Simulation summary

Al2 Cu1 Ni1 (space group P4/mmm)
functional: WC
remark: doubtful: the average over energy may be far from the value at the Fermi level itself, and can even change the other way
density of states within about 0.4 eV of the Fermi level: 0.239 states/eV per atom

Br8 Cd1 Hg2 Mg1, two-dimensional (2D) nanosheet
functional: MACE-MPA-0 (machine-learned potential)
energy of mixing from CdHgBr4 and MgHgBr4 as such sheets: 1.087 meV/atom

Mo2 S3 Se3 W1, two-dimensional (2D) nanosheet
functional: DFT (PBEsol)
lattice constant a: 3.203 Å
lattice constant b: 16.64 Å
mean distance to the nearest neighbour: 2.433 Å
height between the outermost atoms: 3.406 Å
mean distance from Mo to its 6 nearest neighbours: 2.463 Å

InAlO3 (space group R3c), (11-20) surface, 10.4 Å film
functional: DFT (PBE)
surface energy: 1.22 J/m²

rock-salt NbC (space group Fm-3m), (110) surface, 14.3 Å film
functional: DFT (PBEsol)
remark: doubtful: it includes the strain energy of another functional's geometry
surface energy: 3.32 J/m²
measured: NbC (Fm-3m): mean surface energy = 2.35 J/m²

indium arsenide, slab cut parallel to the (110) plane, about 11 Å thick
functional: hybrid DFT (HSE06)
ionization energy: 5.24 eV

As1 In1 Mo6 (space group Pm3̄), Si atom occupying an In lattice site (SiIn), 1 in 4
functional: DFT (PBEsol)
density of states within about 0.4 eV of the Fermi level: 0.528 states/eV per atom

CuPt-type InAlP₂(112̄0), 8.0 Å film
functional: DFT (PBE)
ionization energy: 5.67 eV

LiAg3 (space group P63/mmc), Cu substituting for Li, 25% Cu
functional: TPSS
remark: doubtful
density of states within about 0.4 eV of the Fermi level: 0.287 states/eV per atom

CaF2-type nickel disilicide, Fe atom occupying a Ni lattice site (FeNi), 1 in 8
functional: DFT (PBEsol)
lattice constant a: 5.362 Å
mean distance from the doped site to its 8 nearest neighbours: 2.279 Å
change in volume per atom: -1.561 %

Al4 As3 Sb1 (space group Amm2)
functional: DFT (PBE)
lattice constant a: 4.144 Å
lattice constant b: 8.290 Å
lattice constant c: 11.71 Å

Mg1 O2 Zn1 (space group R3̄m), neutral Zn vacancy (VZn), 28-atom cell
functional: DFT (PBE)
mean outward shift of the defect site's first shell of neighbours: 0.140 Å
largest shift of a host atom: 0.144 Å

Al3 As5 Ga2 (space group Cm)
functional: DFT (r2SCAN)
shortest distance between two atoms: 2.453 Å

S1 Se1 Zn2(112̄0) (space group P3m1), 5.9 Å film
functional: DFT-LDA
calculated smallest direct gap: 2.550 eV

B2 Si1 Ti3 (space group P6₃/mmc), N atom occupying a B lattice site (NB), 25% N
functional: DFT (PBE)
lattice constant a: 3.120 Å
lattice constant c: 18.10 Å
mean distance from the doped site to its 6 nearest neighbours: 2.148 Å
change in volume per atom: -3.411 %

Al1 Mn2 Ta1(110) (space group Fm3̄m), 8.4 Å film
functional: DFT (PBEsol)
magnetic moment: 0.73 μB per atom

Ga4 S1 Se3, two-dimensional (2D) nanosheet
functional: DFT (PBEsol)
lattice constant a: 3.713 Å
lattice constant b: 6.428 Å
height between the outermost atoms: 4.852 Å

barium monosilicide, slab cut parallel to the (100) plane, about 8 Å thick, with Ca for the outermost Ba
functional: DFT (PBE)
density of states within about 0.2 eV of the Fermi level: 0.672 states/eV per atom

Li1 Rh1 (space group P6̄m2), neutral Rh vacancy (VRh), 36-atom cell
functional: DFT (PBEsol)
remark: doubtful
density of states within about 0.4 eV of the Fermi level: 0.680 states/eV per atom

In1 S2 Ta1(112̄0) (space group P6̄m2), 5.0 Å film
functional: DFT (PBEsol)
calculated band gap: 0.00 eV

D022 TaAl3 (space group I4/mmm), (100) surface, 3.9 Å film
functional: RPBE
work function: 4.19 eV
measured: TaAl3 (phase not stated): work function = 3 eV (1500 K, approximate)

Bi2 Mg1 S6 Ti1 (space group R3), Cd atom occupying a Bi lattice site (CdBi) (site 2 of 2), 1 in 6
functional: DFT-LDA
remark: doubtful
net spin moment of the cell: 0.000 μB
largest spin moment on one atom: 0.000 μB

O6 Sc1 Y3 (space group R3), Hf atom occupying an Y lattice site (HfY) (site 2 of 3), 1 in 9
functional: hybrid DFT (HSE06)
calculated widest gap near the Fermi level: 5.500 eV
calculated gap between filled and empty levels: 0.363 eV

Al3 P1 Sb2 (space group Cm)
functional: PET-OMAD-S (machine-learned potential)
formation energy: -0.23 eV per atom

Ca1 O2 Sr1 (space group R3̄m), As atom occupying an O lattice site (AsO), 1 in 14
functional: DFT-LDA
net spin moment of the cell: 0.967 μB
largest spin moment on one atom: 0.309 μB

Ge1 Ni1 Pd1 Si1(010) (space group Pmc2₁), 12.1 Å film
functional: PET-OMat-S (machine-learned potential)
surface energy: 1.29 J/m²

indium(001) (space group I4/mmm), 9.2 Å film
functional: DFT (PBE)
density of states within about 0.2 eV of the Fermi level: 0.545 states/eV per atom

Al1 Ga2 P3(100) (space group Imm2), 5.8 Å film
functional: DFT (PBEsol)
electron affinity: 5.15 eV

ferroelectric lithium niobate(112̄0) (space group R3c), 7.7 Å film
functional: r2SCAN+rVV10
ionization energy: 7.49 eV

boron nitride, Ge atom occupying a B lattice site (GeB) in a sheet, 1 in 16
functional: hybrid DFT (HSE06)
calculated widest gap near the Fermi level: 2.689 eV
calculated gap between filled and empty levels: 2.213 eV
net spin moment of the cell: 1 μB
largest spin moment on one atom: 0.330 μB

Al2 N5 Sc3 (space group C2/m)
functional: DFT (PBEsol)
formation energy: -1.72 eV per atom

TaNbTiN3 (space group P-6m2), Bi substituting for Ti (site 2 of 2), 25% Bi
functional: DFT (PBE)
density of states within about 0.4 eV of the Fermi level: 0.397 states/eV per atom